orthorhombic LaGaO$_{3}$ (space group Pnma), wavelength: 589 / HSE06 hybrid DFT / refractive index at 589 nm on HSE06's bands 2.05 / birefringence at 589 nm on HSE06's bands 0.025
rutile TiO2 (space group P42/mnm), wavelength: 589 / HSE06 hybrid DFT / refractive index at 589 nm on HSE06's bands 2.44 / birefringence at 589 nm on HSE06's bands 0.194